DFT results

interstitial H in amorphous In-Sc oxide (In:Sc = 5:1) by HSE06 (remark: a learned potential made the glass; not checked against measurements; leaves out levels buried in the valence band; some of its traps are shallow in r2SCAN, and may ionise in a larger cell) -> standard deviation over sites of the occupied Kohn-Sham defect level, charge -1, hydroxyl beside two trapped electrons 0.28 eV
substitutional H on an O site in amorphous indium zinc oxide (In/Zn = 1/5) by HISS (remark: a learned potential made the glass; not checked against measurements; leaves out levels buried in the valence band; some of its traps are shallow in r2SCAN, and may ionise in a larger cell) -> site-to-site spread (SD) of the occupied defect Kohn-Sham eigenvalue, charge state -1 0.51 eV